Crystal, Symmetry, System, Functional, Remark, Result
Pd2Al3, "P-3m1, #164", "Pd_i center, in an interstitial hole (non-split), lowest formation energy among the sites found", r2SCAN, -, point-defect relaxation volume from a 135-site supercell calculation 5.3 Å^3; net atomic charge of interstitial Pd from Bader analysis -1.48 e
NiSi, Pnma, Sb on Ni's site, r2SCAN, -, point-defect relaxation volume from a 192-site supercell calculation 18.6 Å^3; d_min(defect–Si) 2.56 Å; displacement of the Sb defect atom from its site center 0.07 Å; net atomic charge of the Sb defect atom from Bader analysis 0.02 e
hexagonal La2O3, -, "Cu_La center, lowest-energy configuration for each charge state", DD-r²SCAN, not checked against measurements, "relaxation volume for q = -2, E_F at the VBM 5.5 Å^3; relaxation volume in charge state -2 with the Fermi level at the conduction band minimum 4.5 Å^3; linear strain dependence of the formation energy under in-plane biaxial tension on (001), defect charge -2, Fermi level pinned at the valence band edge -68 meV/%; strain derivative of the defect formation energy for uniaxial stress along [100] (tensile strain positive), charge state -2, E_F at the VBM, minimum over defect orientations -15 meV/%; strain coefficient of the formation energy (tension positive) for uniaxial loading along [100] with free lateral relaxation, most positive over orientations, charge -2, Fermi level at E_V -9 meV/%"
β-Si3N4, "P63/m, #176", "(O_i + O_N) complex, lowest-energy configuration for each charge state", r2SCAN, not checked against measurements, "relaxation volume for q = -1, E_F at the VBM 2.0 Å^3; relaxation volume in charge state -1 with the Fermi level at the conduction band minimum -0.3 Å^3; linear strain dependence of the formation energy under in-plane biaxial tension on (001), defect charge -1, Fermi level pinned at the valence band edge -100 meV/%; strain derivative of the defect formation energy for uniaxial stress along [100] (tensile strain positive), charge state -1, E_F at the VBM, minimum over defect orientations -129 meV/%; strain coefficient of the formation energy (tension positive) for uniaxial loading along [100] with free lateral relaxation, most positive over orientations, charge -1, Fermi level at E_V 51 meV/%"
fcc Ag, -, "B_i center, at the lowest point of the migration energy curve", PBEsol, this method missed its lab check, relaxation volume ΔV_rel 10.5 Å^3
HfZrO4, Pc, "S on O's site, an ordered alloy, in its lowest form at each charge", DD-r²SCAN, not checked against measurements, "relaxation volume for q = -1, E_F at the VBM 12.0 Å^3; relaxation volume in charge state -1 with the Fermi level at the conduction band minimum 9.8 Å^3"
C54 TiSi2, "Fddd, #70", "(Vac_Ti + Sn_Ti) complex, at the lowest point of the migration energy curve", r2SCAN, a rival form or path lies close; not checked against measurements, relaxation volume ΔV_rel 8.5 Å^3
monoclinic ZrO2, -, "Se_O center, lowest-energy configuration for each charge state", DD-r²SCAN, not checked against measurements, "defect relaxation volume for q = 0 3.9 Å^3; rate of change of formation energy with (001) in-plane biaxial tensile strain at charge 0 -349 meV/%; strain coefficient of the formation energy for uniaxial stress along [100], tension positive, charge state q = 0 -7 meV/%"
theta-Al2O3, -, "(Vac_O + Cl_O) complex, at the lowest point of the migration energy curve", PBEsol, not checked against measurements, "relaxation volume for q = +3, E_F at the VBM 10.6 Å^3; relaxation volume in charge state +3 with the Fermi level at the conduction band minimum 32.1 Å^3"
polar orthorhombic HfO2, "Pca21, #29", "Zr_Hf center, lowest-energy configuration for each charge state", DD-r²SCAN, not checked against measurements, "defect relaxation volume for q = 0 0.6 Å^3; rate of change of formation energy with (001) in-plane biaxial tensile strain at charge 0 -13 meV/%; strain coefficient of the formation energy for uniaxial stress along [100], tension positive, charge state q = 0 -4 meV/%"
diamond (C), -, "(H_i + H_i) complex, lowest-energy configuration for each charge state", r2SCAN, -, "defect relaxation volume for q = 0 7.7 Å^3; rate of change of formation energy with (001) in-plane biaxial tensile strain at charge 0 -390 meV/%; rate of change of the formation energy with uniaxial-stress tensile strain along [110], q = 0, lowest value over orientations -280 meV/%; maximum ∂E_form/∂ε over orientations, uniaxial tension along [110] with lateral relaxation, charge state 0 -104 meV/%"
zinc-blende BN, -, "Si_B center, lowest-energy configuration for each charge state", r2SCAN, not checked against measurements, "relaxation volume for q = +1, E_F at the VBM 6.9 Å^3; relaxation volume in charge state +1 with the Fermi level at the conduction band minimum 7.4 Å^3; linear strain dependence of the formation energy under in-plane biaxial tension on (001), defect charge +1, Fermi level pinned at the valence band edge -265 meV/%; strain derivative of the defect formation energy under uniaxial tension along [110], charge state +1, Fermi level at the VBM -133 meV/%"
β-Ga2O3, -, "(Si_Ga + C_O) complex, lowest-energy configuration for each charge state", DD-r²SCAN, not checked against measurements, "relaxation volume for q = -1, E_F at the VBM 3.6 Å^3; relaxation volume in charge state -1 with the Fermi level at the conduction band minimum -3.5 Å^3; linear strain dependence of the formation energy under in-plane biaxial tension on (001), defect charge -1, Fermi level pinned at the valence band edge -92 meV/%; strain derivative of the defect formation energy under uniaxial tension along [100], charge state -1, Fermi level at the VBM -62 meV/%"
w-AlN, -, "(O_N + B_Al) complex, lowest-energy configuration for each charge state", DD-r²SCAN, not checked against measurements, "relaxation volume for q = -1, E_F at the VBM -2.9 Å^3; relaxation volume in charge state -1 with the Fermi level at the conduction band minimum -10.0 Å^3; linear strain dependence of the formation energy under in-plane biaxial tension on (001), defect charge -1, Fermi level pinned at the valence band edge -32 meV/%; strain derivative of the defect formation energy for uniaxial stress along [100] (tensile strain positive), charge state -1, E_F at the VBM, minimum over defect orientations -57 meV/%; strain coefficient of the formation energy (tension positive) for uniaxial loading along [100] with free lateral relaxation, most positive over orientations, charge -1, Fermi level at E_V 80 meV/%"
diamond-cubic Ge, Fd-3m, "C on Ge's site next to interstitial F, in its lowest form at each charge", DD-r²SCAN, -, "relaxation volume for q = -1, E_F at the VBM -19.2 Å^3; relaxation volume in charge state -1 with the Fermi level at the conduction band minimum -26.9 Å^3; minimum dE_f/dε over defect orientations for biaxial tensile strain in the (001) plane, q = -1, E_F at the VBM 105 meV/%; max. slope of formation energy vs. (001) biaxial tensile strain across orientational variants of the defect, q = -1, E_F = VBM 120 meV/%; strain derivative of the defect formation energy for uniaxial stress along [110] (tensile strain positive), charge state -1, E_F at the VBM, minimum over defect orientations 49 meV/%; strain coefficient of the formation energy (tension positive) for uniaxial loading along [110] with free lateral relaxation, most positive over orientations, charge -1, Fermi level at E_V 59 meV/%"
rock-salt TiC, -, Pt_Ti center, r2SCAN, not checked against measurements, "relaxation volume ΔV_rel 1.0 Å^3; dE_f/dε for biaxial strain in the (001) plane, tension positive -24 meV/%; formation energy change per unit tensile strain under [100] uniaxial stress -10 meV/%"